Compound	System	Functional	Remark	NQCC C_Q for ¹⁷O [MHz]	Asymmetry parameter of the nuclear quadrupole interaction
low-density amorphous structure of InGaZnO<sub>4</sub> at 4.75 grams per cubic centimetre	O atom (bonded to 2 In and 1 Zn; 3.71 Å from the defect) at interstitial H (charge -1; as a hydroxyl; nearest metals Ga at 2.3 Å, In at 2.6 Å, Zn at 3.0 Å, Ga at 3.1 Å and In at 3.1 Å)	r2SCAN	such values missed their lab check; a learned potential made the glass; metals trap two of the electrons, and in HSE06 such forms are almost never as stable as charge +1; the sign means little, as η is near 1	-5.49	0.94